DFT results

Task: estimate the DFT (PBEsol) result for Rb3Mn2Br7 [I4/mmm] (remark: not the ground state).
Answer: enthalpy of formation -1.36 eV per atom